1. TiZrTaS6 in P3m1, No. 156: rVV10 bulk modulus 43 GPa
2. LaCu4In in Cmmm, No. 65: HSE06 bulk modulus 84 GPa
3. Ag2ScSn in P4/mmm, No. 123: PBEsol bulk modulus 94 GPa
4. CdY3N in Pm-3m, No. 221: HSEsol bulk modulus 92 GPa
5. AgIn3P2Te2 in P-4m2: PBEsol bulk modulus 54 GPa
6. MoCu2Ni in P4/mmm: MACE-MPA-0 (machine-learned potential) (remark: doubtful: it relaxed to a cell whose proportions differ from the given one's by over 8%) bulk modulus 156 GPa
7. BaSrPtGa in R3m, No. 160: PBEsol bulk modulus 20 GPa
8. La3Ag in P4/mmm: PBEsol bulk modulus 34 GPa
9. Y2Au2S3O in Pm: r2SCAN (remark: doubtful: it relaxed to a cell whose proportions differ from the given one's by over 8%) bulk modulus 41 GPa
10. HfMoGe2 in R-3m, No. 166: PBEsol bulk modulus 148 GPa
11. ZrIn2Al in I4/mmm, No. 139: PET-OMat-S (machine-learned potential) bulk modulus 84 GPa
12. Ti3W5 in I-4m2, No. 119: PET-OMAD-S (machine-learned potential) bulk modulus 211 GPa
13. IrNiIn4 in P4/mmm, No. 123: PET-OMat-S (machine-learned potential) bulk modulus 87 GPa
14. Sc5CuS8 in F-43m, No. 216: PBEsol bulk modulus 82 GPa
15. Ga3Al3P2Sb4 in P3m1, No. 156: PBEsol bulk modulus 58 GPa
16. ScIrRhGa in F-43m: BEEF-vdW bulk modulus 171 GPa